Calculated properties

## trigonal Nb<sub>2</sub>W<sub>2</sub>RuC<sub>5</sub> (space group P3m1)
OFR2 results
formation energy per atom: -0.13 eV/atom

## tetragonal TiAu<sub>2</sub>Sn (space group P4/mmm)
PET-OMAD-S (machine-learned potential) results
formation energy per atom: -0.30 eV/atom

## Ca2RuGaN (space group P4/mmm)
r2SCAN meta-GGA results
formation energy per atom: -0.58 eV/atom

## SrCaY4Ag4Au2 (space group Imm2)
r2SCAN+SOC results
formation energy per atom: -0.52 eV/atom

## tetragonal Ru<sub>3</sub>Co<sub>2</sub>Al<sub>5</sub> (space group P4/mmm)
MACE-MPA-0 (machine-learned potential) results
formation energy per atom: -0.63 eV/atom

## triclinic ordered OsAl<sub>0.5</sub>In<sub>0.5</sub>O<sub>4</sub> (space group P-1)
DFT-LDA results
remark: doubtful
formation energy per atom: -1.91 eV/atom

## RbK2Bi (space group Fm-3m)
HSE06 hybrid DFT results
formation energy per atom: -0.42 eV/atom

## monoclinic Cd<sub>5</sub>HgO<sub>6</sub> (space group C2/m)
DFT (PBEsol) results
formation energy per atom: -0.92 eV/atom

## cubic ReGe (space group P2<sub>1</sub>3)
r2SCAN meta-GGA results
formation energy per atom: 0.16 eV/atom

## hexagonal Zr<sub>4</sub>SnC<sub>2</sub>Sb (space group P-6m2)
HSE06 hybrid DFT results
formation energy per atom: -0.94 eV/atom

## orthorhombic La<sub>3</sub>YBi<sub>4</sub> (space group Cmmm)
MACE-MPA-0 (machine-learned potential) results
formation energy per atom: -1.02 eV/atom

## CoPt5Fe2 (space group I4/mmm)
PET-OMat-S (machine-learned potential) results
formation energy per atom: -0.20 eV/atom

## monoclinic ordered KNa<sub>0.5</sub>Rb<sub>0.5</sub>AgBi (space group Pm)
DFT (PBEsol) results
formation energy per atom: -0.28 eV/atom

## VPt (space group P4/mmm)
vdW-DF3-opt1 results
formation energy per atom: -0.57 eV/atom

## trigonal ordered Sr<sub>0.5</sub>Ca<sub>0.5</sub>CuAs (space group P-3m1)
r2SCAN meta-GGA results
formation energy per atom: -0.95 eV/atom

## trigonal Ta<sub>2</sub>TiSiC<sub>4</sub> (space group P3m1)
RPA@r2SCAN results
formation energy per atom: -0.05 eV/atom

## Ga2AsSb (space group P3m1)
DFT-LDA results
formation energy per atom: -0.18 eV/atom

## rhombohedral B<sub>5</sub>P<sub>3</sub>NSb (space group R3m)
r2SCAN+SOC results
remark: doubtful: it includes the strain energy of another functional's geometry
formation energy per atom: 0.01 eV/atom

## rhombohedral Ca<sub>2</sub>Zn<sub>3</sub>Se<sub>5</sub> (space group R3m)
AM05 results
remark: doubtful: it includes the strain energy of another functional's geometry
formation energy per atom: -1.02 eV/atom

## trigonal TaNbInC (space group P-3m1)
HSE06 hybrid DFT results
formation energy per atom: -0.55 eV/atom

## tetragonal AgZnGa<sub>6</sub> (space group P4/mmm)
PET-OMat-S (machine-learned potential) results
formation energy per atom: 0.04 eV/atom

## tetragonal V<sub>7</sub>Ir (space group I4/mmm)
DFT-LDA results
remark: doubtful: it includes the strain energy of another functional's geometry
formation energy per atom: -0.27 eV/atom

## TiPt4Al3 (space group P4/mmm)
r2SCAN meta-GGA results
formation energy per atom: -1.00 eV/atom

## rhombohedral CdHg<sub>2</sub>Be<sub>2</sub>O<sub>5</sub> (space group R3m)
DFT (PBEsol) results
formation energy per atom: -1.16 eV/atom